Zn2SnSiAsP3 [P1] was studied in DFT-LDA (remark: doubtful: it includes the strain energy of another functional's geometry), where its E_mix (ref. Zn2SnSiAs4 and Zn2SnSiP4, both I-4) equals 4.004 meV atom⁻¹.
Within DFT-LDA, ordered ZnSn0.5Si0.5AsP [P1, #1] (remark: doubtful: it includes the strain energy of another functional's geometry) is found to have an E_mix (ref. Zn2SnSiAs4 and Zn2SnSiP4, both I-4) of 3.753 meV atom⁻¹.